First-principles data

beta-Si3N4, pair made of an Al-on-Si substitution and a Si-on-N antisite (Al_Si–Si_N), charge +1, spin 1/2, on the N site with 3 Si at a mean 1.73 Å, about C1 symmetry, nucleus: Si with 3 N at 1.70 to 1.73 Å and 1 Si at 2.21 Å, 2.21 Å from the atom with the most spin
functional: DD-PBE0 on HSE06 geometries
remark: this charge is never the stable one
net spin within the atom's Voronoi cell: 0.032 electrons